Within DFT (PBEsol), Ca3La6BC2Pb3 (C2/m, no. 12) is found to have a density of electronic states g(E) within roughly 0.4 eV on either side of the Fermi level of 0.475 states/eV per atom.